Simulation summary

Within r2SCAN+rVV10, Ag1 Cu2 Sn1 (Fm-3m, #225) (+4.5% biaxial strain in the (111) plane) (remark: doubtful) is found to have a mean Fermi velocity ⟨v_F⟩ of 11.28 10⁵ m/s.

A sheet of HfTiSe2Te2 was studied in DFT (PBE), where its WF equals 4.98 eV.